Computed values

r2SCAN+rVV10 gives Bi(0001) on Al-ended V2AlC(0001) (211 MAX structure) a work of separation of 0.790 J/m², a wetting angle θ of 0 deg and a separation between the metal and substrate slabs of 2.62 angstrom.

r2SCAN+rVV10 predicts that P63/mmc Cr2AlC(0001) on Pnma Pt3Ge2(100) has a work of separation of 4.20 J/m², a shortest film–substrate distance of 2.40 angstrom and a contact potential difference of -0.382 eV.

r2SCAN+rVV10 predicts that Fm-3m Ag(100) on top of Fddd RuGa₂(111) (remark: this method failed a lab check: work of separation) has a work of separation of 2.11 J/m².

r2SCAN+rVV10 gives Fm-3m HfC(100) on top of Fm-3m HfN(100) a work of separation of 4.49 J/m², a shortest film–substrate distance of 2.22 angstrom and a contact potential difference of 1.89 eV.

r2SCAN+rVV10 gives F-43m NbFeSb(110) on top of Pm-3m Ca₃BiN(110) a work of separation of 1.42 J/m², a shortest film–substrate distance of 1.91 angstrom and an interface dipole potential of 2.50 eV.

r2SCAN+rVV10 predicts that C222₁ BaNb₂O₆(010) on top of I4/m Ga₂Te₅(101) has a work of separation of 0.713 J/m², a shortest film–substrate distance of 1.91 angstrom and an interface dipole potential of -1.12 eV.

r2SCAN+rVV10 predicts that P63/mmc Tl(0001) on R-3c In5Cl9(10-11) (remark: this method failed a lab check: work of separation) has a work of separation of 0.228 J/m².

r2SCAN+rVV10 gives I-42d MgGeP2(100) on Pn-3m Cu2O(111) a work of separation of 1.62 J/m², a shortest film–substrate distance of 2.01 angstrom and an interface dipole potential of 0.690 eV.